Calculated properties

BEEF-vdW on rev-vdW-DF2 geometries predicts that an ordered monolayer of the phosphonic acid C6H6F9O3P (R-PO(OH)2 → RPO3H* + ½ H2, R = 1H,1H,2H,2H-perfluorohexyl) on bare Cu(111) (2.6 molecules per nm², 1 per cell) (remark: not checked against measurements) has a per-molecule reaction energy ΔEr (from the uncoated surface and gaseous reactant, ΔEr < 0 favorable) of -1.06 eV and a substrate workfunction (WF) before SAM deposition of 4.99 eV.
BEEF-vdW on rev-vdW-DF2 geometries predicts that an ordered monolayer of the alkyne C20H38 (R-C≡CH → RCC* + ½ H2, R = octadecyl) on bare Mo(110) substrate (3.58 molecules per square nanometre, with 1 in the computational cell) (remark: not checked against measurements) has a per-molecule reaction energy ΔEr (from the uncoated surface and gaseous reactant, ΔEr < 0 favorable) of -4.20 eV and a substrate workfunction (WF) before SAM deposition of 4.79 eV.
optB88-vdW on rev-vdW-DF2 geometries gives an ordered monolayer of C6H6O (R-OH → RO* + H*, R = phenyl, H* on a surface anion) on bare (0001)-oriented α-Al₂O₃ substrate (3.41 molecules per square nanometre, with 2 in the computational cell) (remark: not checked against measurements) a per-molecule reaction energy ΔEr (from the uncoated surface and gaseous reactant, ΔEr < 0 favorable) of -2.40 eV.